First-principles data

Formula; System; Method; Remark; Isotropic W-183 hyperfine coupling constant of the atom with the largest spin density, charge state +1 [MHz]
near-interface W_Ga with added H in a-SiO2/a-InGaZnO4 (model 2); 2.5 Å from interface 1 on the amorphous InGaZnO4 side; hybrid DFT (HSE06); "one site in one model; the passivant doesn't stay bonded at the defect; its depth differs with its charge; this method missed its lab check"; -89.0